Formula  Case  Method  Remark  Result
adsorbed N(CH3)3 → adsorbed CH3N(CH2)CH3 + adsorbed H on η2-CuAl(001) with Al/Cu termination, lattice axes labelled so that b < c < a  -  RPBE//rev-vdW-DF2  -  forward activation barrier from the adsorbed reactant 1.66 eV; TS energy vs. gas-phase reactant 1.24 eV
N2O* → NO* + N* on Cp-precovered Mo(110) (2.3 Cp/nm²)  surface cell area 1.75 nm²  optB88-vdW//rev-vdW-DF2  the same calculation in rev-vdW-DF2 missed its lab check on clean surfaces' barriers; an adsorbed state may be short-lived; it may split as it lands  forward activation barrier from the adsorbed reactant 0.44 eV
fluorine transfer from adsorbed SiClF3 to the Si-terminated HfSi(210) surface (b < c < a setting) to form adsorbed SiClF2  -  r²SCAN+rVV10//rev-vdW-DF2  the same calculation in rev-vdW-DF2 missed its lab check; DFT didn't follow the whole path  forward activation barrier from the adsorbed reactant 0.28 eV; TS energy vs. gas-phase reactant -0.27 eV
reaction TiI4* → TiI3* + I* on Al-terminated γ-TiAl(110) precovered with 8.8 H per nm²  surface cell area 1.37 nm²  RPBE//rev-vdW-DF2  DFT didn't follow the whole path  forward activation barrier from the adsorbed reactant 0.14 eV; TS energy vs. gas-phase reactant -1.40 eV
reaction tmm* → CH2C(CH)CH2* + H* on Al-terminated NiAl(100)  tmm: trimethylenemethane  optB88-vdW//rev-vdW-DF2  the same calculation in rev-vdW-DF2 missed its lab check  forward activation barrier from the adsorbed reactant 1.53 eV
the reaction AlH3(N(CH3)3)* → AlH3* + N(CH3)3* on Al-terminated Al3Ti(110) precovered with 10.0 Cl per nm²  1.4 nm² cell  RPBE//rev-vdW-DF2  the surface itself rearranges; an adsorbed state may be short-lived; it may split as it lands; the layer has a lower arrangement that the search missed; the barrier may be too high, as the path starts above the reactants' lowest state; the saddle has no imaginary mode on a rigid slab; the layer rearranges into a higher form than its reference, and a lower one may exist; may include a further rebuilding of the surface; the reactant is unbound in this method, so this means little  forward activation barrier from the adsorbed reactant 1.79 eV
surface reaction PF3_ads → PF2_ads + F_ads on tetragonal MoSi2(110) terminated by both Mo and Si atoms  -  rev-vdW-DF2  this method missed its lab check  forward activation barrier from the adsorbed reactant 0.76 eV; TS energy vs. gas-phase reactant -0.99 eV
loss of one H atom from adsorbed CH3CH(CH3)OH to the Ru(0001) surface, leaving CH3CH(CH3)O* and H*, at a fluorine precoverage of 11.8 atoms per nm²  surface cell area 1.02 nm²  rev-vdW-DF2  this method missed its lab check on clean surfaces' barriers  forward activation barrier from the adsorbed reactant 2.11 eV; TS energy vs. gas-phase reactant 0.55 eV; ETS(covered) − ETS(clean), both relative to the gas phase 0.77 eV
breakup of surface-bound SiBr2I into an adsorbed SiBrI fragment and one bromine adatom on the scandium/silicon-terminated (010) face of ScSi (c the shortest axis, b the longest)  -  optB88-vdW//rev-vdW-DF2  the same calculation in rev-vdW-DF2 missed its lab check; further bonds break past the saddle  forward activation barrier from the adsorbed reactant 0.05 eV
the reaction Hf(cyclo[CCHCHCHCH])(Cp)* → Hf(Cp)* + cyclo[CCHCHCHCH]* on Hf/N-terminated HfN(100)  -  optB88-vdW//rev-vdW-DF2  the same calculation in rev-vdW-DF2 missed its lab check; DFT didn't follow the whole path  forward activation barrier from the adsorbed reactant 1.64 eV
elementary step cyclo[C(CF3)CHC(CF3)OSiO]* → SiOC(CF3)(CHC(CF3)(O))* on the Cu(111) surface  -  r²SCAN+rVV10//rev-vdW-DF2  the same calculation in rev-vdW-DF2 missed its lab check; only an estimate, as no saddle converged  forward activation barrier from the adsorbed reactant 0.80 eV
the reaction CNH* → NH* + C* on Al-terminated D023-ZrAl3(110)  -  rev-vdW-DF2  this method missed its lab check  forward activation barrier from the adsorbed reactant 0.54 eV
reaction Rh(acac)(cod)* → Rh(acac)* + cod* on Rh(211) precovered with 11.2 B per nm²  1.78 nm² cell, acac: acetylacetonate, cod: 1,5-cyclooctadiene  RPBE//rev-vdW-DF2  the surface itself rearranges; the barrier may be far too high, as the path may not begin at the reactant's lowest pose; DFT didn't follow the whole path; the reactant is unbound in this method, so this means little  forward activation barrier from the adsorbed reactant 1.10 eV
reaction AlH3(N(CH3)3)* → AlH3* + N(CH3)3* on Al/Rh-terminated RhAl(110) precovered with 3.0 CH2CHCH2 per nm²  surface cell area 1.01 nm²  optB88-vdW//rev-vdW-DF2  the same calculation in rev-vdW-DF2 missed its lab check on clean surfaces' barriers; only an estimate, as no saddle converged  forward activation barrier from the adsorbed reactant 0.70 eV; TS energy vs. gas-phase reactant -1.53 eV; ETS(covered) − ETS(clean), both relative to the gas phase 0.61 eV
the reaction SiH3CH3* → CH3* + SiH3* on Si-terminated TaSi2(10-12) precovered with 7.9 CH3O per nm²  1.53 nm² cell  r²SCAN+rVV10//rev-vdW-DF2  the same calculation in rev-vdW-DF2 missed its lab check on clean surfaces' barriers; the surface itself rearranges; the layer rearranges into a lower form than its reference; an adsorbed state may be short-lived; it may split as it lands; the layer has a lower arrangement that the search missed; the barrier may be too high, as the path starts above the reactants' lowest state; counts from the reactant's rearranged layer; the top may be too high, as its layer is in a higher form than the reactant's; the search may have missed a lower arrangement of the layer; may include a further rebuilding of the surface  forward activation barrier from the adsorbed reactant 3.61 eV
surface reaction AlCl3(ads) → AlCl2(ads) + Cl(ads) on Al/Sc-terminated Al3Sc(111) initially covered with 7.7 Br adatoms per nm²  surface cell area 1.16 nm²  RPBE//rev-vdW-DF2  the saddle has no imaginary mode on a rigid slab  forward activation barrier from the adsorbed reactant 2.27 eV; TS energy vs. gas-phase reactant 2.35 eV
the reaction AlCl2F* → AlCl2* + F* on Al-terminated Ni2Al3(10-11)  -  r²SCAN+rVV10//rev-vdW-DF2  the same calculation in rev-vdW-DF2 missed its lab check  forward activation barrier from the adsorbed reactant 0.71 eV; TS energy vs. gas-phase reactant -2.03 eV
the reaction Co(CO)3(NO)* → Co(CO)3* + NO* on Al/Co-terminated CoAl(110) precovered with 14.3 Al per nm²  0.91 nm² cell  rev-vdW-DF2  this method missed its lab check on clean surfaces' barriers; the surface itself rearranges; the layer rearranges into a lower form than its reference; an adsorbed state may be short-lived; only an estimate, as no saddle converged  forward activation barrier from the adsorbed reactant 0.38 eV
the reaction Ir(C2H4)2(Cp)* → Ir(cyclo[CCHCHCHCH])(C2H4)2* + H* on Ir(111) precovered with 1.2 (Cp) per nm²  1.61 nm² cell  rev-vdW-DF2  this method missed its lab check on clean surfaces' barriers  forward activation barrier from the adsorbed reactant 0.26 eV
reaction Ru(tmm)(CO)2* → Ru(CO)2* + tmm* on Al/Ru-terminated RuAl(110)  tmm: trimethylenemethane  r²SCAN+rVV10//rev-vdW-DF2  the same calculation in rev-vdW-DF2 missed its lab check; the slab's lower magnetic state isn't used  forward activation barrier from the adsorbed reactant 0.72 eV
dissociation step *Ti(C6H6)2(NH3) → *Ti(C6H6)2 + *NH3 on the (100) facet of TiN terminated by both N and Ti  -  rev-vdW-DF2  this method missed its lab check  forward activation barrier from the adsorbed reactant 0.21 eV
the reaction CoCp(CO)* → Co(CO)* + (Cp)* on Co/Si-terminated CoSi2(110)  -  RPBE//rev-vdW-DF2  the path may rise further; only an estimate, as no saddle converged  forward activation barrier from the adsorbed reactant 1.64 eV
O transfer to the surface (MoO2Br2* → MoOBr2* + O*) on the Si-terminated Mo3Si(110) slab with a preadsorbed I layer of 5.9 atoms nm⁻²  surface cell area 1.35 nm²  RPBE//rev-vdW-DF2  the layer rearranges into a higher form than its reference, and a lower one may exist; the reactant is unbound in this method, so this means little  forward activation barrier from the adsorbed reactant 0.41 eV
the reaction SiHI3* → SiHI2* + I* on Si-terminated Mo5Si3(110)  -  r²SCAN+rVV10//rev-vdW-DF2  the same calculation in rev-vdW-DF2 missed its lab check; it probably has a faster way to split; DFT didn't follow the whole path  forward activation barrier from the adsorbed reactant 0.23 eV; TS energy vs. gas-phase reactant -0.66 eV